First-principles data

| compound | symmetry | system | functional | remark | result |
|---|---|---|---|---|---|
| dimerized Si0.5Ge0.5(100) with OH at the Si end and H at the Ge end of each dimer, on alternating sides of the row | - | etch step (*Ge)2(*GeH)Si(OH) + HF(g) + H2O(g) → (*Ge)2(*GeH)SiF + H2O(g) + H2O(g) (HF replacing OH, with H2O as the proton's relay), at the Si that starts bonded to O at 1.66, Ge at 2.39, Ge at 2.39 and Ge at 2.46 Å, whose 1.66 Å bond breaks, 1.22 nm² cell | RPBE//r²SCAN+rVV10 | not checked against measurements; one random arrangement of the alloy | co-adsorption energy of the two reactant molecules (negative if bound) -0.58 eV; ΣE(isolated products) − ΣE(isolated reactants) -0.43 eV; relative energy of the adsorbed product state (separated reactants = 0) -0.45 eV; total desorption energy of the two gaseous products 0.02 eV |
| ligand redistribution TiBr4(g) + Al(CH3)3(g) → Ti(CH3)Br3(g) + Al(CH3)2Br(g) | - | - | r²SCAN-D4//ωB97X-D3(BJ) | not checked against measurements | enthalpy of the singlet transition state for step 2 of 2 relative to the separated reactants at 298 K 2.1 kJ/mol |
| TiAlN2 | I41/amd | Mn atom occupying an Al lattice site, an ordered alloy | optB86b-vdW on r²SCAN geometries | - | magnetic moment on the Mn atom 2.95 Bohr magnetons |
| interstitial H near the interface of SiO2 with the polar 4H-SiC faces, (0001) and (000-1) | - | 2.4 Å into the 4H-SiC from interface 2, the C face, (000-1), of 4H-SiC against SiO2, bonded to 1 C + 1 Si at charge +1, bonded to 1 C at charge -1 | DFT (r2SCAN) | one site in one model; the same calculation in HSE06 missed its lab check | 0/-1 trap level above the valence band edge of 4H-SiC 1.71 eV |
| gas-phase ion-pair dissociation e⁻ + IrF2Cl → IrFCl⁺ + F⁻ + e⁻ | - | - | B2GP-PLYP-D3(BJ)//ωB97X-D3(BJ) | not checked against measurements | thermochemical reaction threshold ΔE(0 K) 10.07 eV |
| dissociation of adsorbed H2O into adsorbed OH and H on O-covered, Si-terminated tetragonal MoSi2(112) (12.1 O nm⁻²) | - | 1.24 nm² cell | optB88-vdW//rev-vdW-DF2 | the same calculation in rev-vdW-DF2 missed its lab check on clean surfaces' barriers; the layer has a lower arrangement that the search missed; the surface itself rearranges; may include a further rebuilding of the surface | transition-state destabilisation relative to the clean surface, both energies referenced to the gas (positive = less stable) -0.56 eV |
| amorphous InGaZnO4 of low density (4.75 g/cm³) | - | In atom (bonded to 5 O; 2.63 Å from the defect) at interstitial H (charge -1; as H on metal; nearest metals Ga at 1.6 Å, In at 2.6 Å, Zn at 2.7 Å, In at 3.4 Å and Ga at 3.6 Å) | DFT (r2SCAN) | not checked against measurements; a learned potential made the glass; usually not the lowest form at this charge; without the cell's charged background, about 0.2 eV higher per unit of positive charge; with the core hole its sign may differ | initial-state indium 1s core-electron binding energy minus its mean value in the film without defects -0.13 eV; In 1s binding energy shift without final-state effects, relative to the same atom in the absence of the defect -0.07 eV |
| Al at the Cu(111)/TaN(0001) coincidence interface with N-terminated WC-type TaN | - | one solute atom per 0.66 nm², matched at 4:3 surface cells, rotated by 30°, TaN strained by -0.6% and -0.6% | DFT (r2SCAN) | this method missed its lab check; an idealized interface, with no sites tried inside the TaN; the fracture surfaces are metastable | solute-induced change in the work of separation per solute atom in the Rice-Wang model, solute on the TaN side after fracture (negative = embrittling) -0.54 eV; change in ideal work of separation per unit area on solute segregation, solute remaining on the TaN surface -0.13 J m-2 |
| Pt(111) with 0.9 F/nm² on the terrace | - | etch step *PtF2 + *F → PtF3(g) (the Pt is an adatom, and takes F from the terrace), 1.07 nm² cell | rev-vdW-DF2//r²SCAN+rVV10 | not checked against measurements; its electronic state is in doubt | E_rxn to the adsorbed product state -0.38 eV |
| Al(C2H5)Br on Al-terminated Al3Ta(110) | - | - | rev-vdW-DF2 | this method missed its lab check | ΔEf [Al(s), HBr(g), CH4(g), H2(g) reference] -0.79 eV |
| monoclinic ZrO2(-111), hydroxylated, with 4.5 bridging OH groups per square nanometre | - | etch step *Zr + *OH + HBr(g) → *Zr-Br + H2O(g) (HBr turning OH into H2O), 1.33 nm² cell | ωB97M-V//r²SCAN+rVV10 | not checked against measurements | energy change of reaction, separated reactants to products after desorption -0.79 eV |
| a-HfO2 with a surface OH coverage of 6.7 per nm² | - | reaction [C4H9S]* + Hf(NMe2)4 → NMe2* + [C4H9S]Hf(NMe2)3 (Hf(NMe2)4 = tetrakis(dimethylamido)hafnium) at a full inhibitor layer of butanethiol (bound by BuSH + OH* → C4H9S* + H2O; 3.3 per nm²), 1.19 nm² cell | ωB97M-V//r²SCAN+rVV10 | not checked against measurements; from a constrained structure, not a true saddle; one patch of a glass that a learned potential made | ΔE‡ relative to the separated reactants -0.26 eV; activation barrier relative to the adsorbed state 0.71 eV |